Computed values

intermetallic Ba2Pt4In3Bi (P-4m2) by DFT-r2SCAN → cell volume per atom 25.0 Å³ per atom
SrPd4O8 (R-3m) by r²SCAN shifted to the HSE06 gap → real part of the refractive index at 589 nm with the electric field perpendicular to c 2.88, n (E ∥ c, λ = 589 nm) 2.24
intermetallic Y4RuIr (C2/c) by DFT-r2SCAN → bare conduction-electron plasma energy E_p 2.12 eV, lowest principal unscreened plasma frequency 1.67 eV, lowest-energy plasmon 11.99 eV, solar energy absorption of an opaque layer 46 %, fraction of daylight transmitted by a 10-nm-thick film 26 %, width of the hyperbolic frequency range 0.00 eV
Sc3Cu4Si2 (scandium copper silicide) (P-62m) by DFT-r2SCAN → plasma energy ħω_p 4.03 eV, Fermi velocity v_F (rms) 4.53 ×10⁵ m/s, product of resistivity and mean free path 14.2 ×10⁻¹⁶ Ω m², lowest plasma frequency ω_p 3.42 eV, plasma frequency along the direction where it is highest 5.04 eV, resistivity–mean free path product along the best axis 8.75 ×10⁻¹⁶ Ω m²